Calculated properties

| Compound | Space group | Case | Functional | Result |
|---|---|---|---|---|
| monoclinic AsS3F | Pc | on the lattice of PS3F | GLLB-SC | hole conductivity effective mass (directional harmonic mean) 0.893 m_e |
| monoclinic CsAgAu2Se2 | C2/m | -1.6% biaxial strain in the (001) plane | DFT (PBEsol) | volume per atom 30.8 Å³/atom |